Q: What does DFT-HSE06 give for W substituting for Ta in corundum-type Ta2Mg4O9 (remark: further charges may be stable)?
A: The E_ZPL (hole capture, initial charge 0) is 4.10 eV, the reorganisation energy λ for hole capture by a centre of charge 0 is 1.23 eV, the average phonon energy ⟨ħω⟩ for hole trapping at a defect of charge 0 is 84 meV, the lower-bound Huang-Rhys factor for capture of a hole by the defect with charge 0 is 14.6, the classical energy barrier for hole capture by multiphonon emission at charge 0 is 1.68 eV and the peak emission energy E_em for hole capture at charge 0 (if radiative) is 2.87 eV.

Task: estimate the r²SCAN with HSE06 band edges result for N on Se's site in CuAlSeS (I212121) (remark: further charges may be stable).
Answer: zero-phonon line energy E_ZPL for capture of an electron by the defect with charge 0 2.03 eV, lattice relaxation energy for electron capture by the 0 charge state 0.15 eV, PL band maximum ħω_max for radiative capture of a CBM electron in charge state 0 1.88 eV and free-to-bound emission linewidth at 300 K (electron capture in charge state 0) 0.21 eV